Computed values

| Crystal | Space group | System | Theory | Remark | net magnetization [μ_B/atom] |
|---|---|---|---|---|---|
| Mg2VO4 | Fd-3m | spins ferromagnetic | r²SCAN | - | 0.14 |
| Mn2Ru3Si3 | Pbam | - | PBE | - | 0.58 |
| Pr2CdTiO6 | Fm-3m | - | r²SCAN | - | 0.40 |
| RuNbO4 | Cmmm | at 5 GPa | BLYP | - | 0.06 |
| HfZrV2S8 | P2/m | +2.25% shear strain between [010] and [100] | PBE+D3(BJ) | - | 0.17 |
| Cr4N3 | I4/mmm | - | PBEsol | doubtful | 0.22 |
| Bi2RuFeO6 | R3 | +2.25% shear strain between [1-100] and [0001] | PBEsol | - | 0.39 |
| MnNi2Cu2 | I4/mmm | - | vdW-DF-C09 | - | 0.75 |
| TiVO4 | I-4m2 | -0.75% biaxial strain in the (001) plane | LDA | - | 0.14 |
| YbReMnSb2 | P3m1 | +0.75% uniaxial strain along [0001] | PBE | 4f moments left out | 0.46 |
| Fe2CoNi2 | I4mm | - | PBEsol | doubtful | 1.59 |
| VNbO4 | Pmma | - | r²SCAN | - | 0.27 |
| GdCuPb | P63/mmc | - | r²SCAN | - | 2.40 |
| Ba2ZnCoP3 | C2/m | - | PBE | - | 0.00 |
| WTi3O8 | C2/m | +2.25% biaxial strain in the (010) plane | PBE | - | 0.10 |
| WVS2Te2 | P-6m2 | on the lattice of WMoS2Te2 | LDA | - | 0.16 |